Computed values

compound  space group  functional  ΔE_mix vs. Ccc2 Li2Si2O5 and Ccc2 Li2Ge2O5 [meV atom⁻¹]
Li4SiGe3O10  P1  SevenNet-0+D3(BJ) (machine-learned potential)  3.011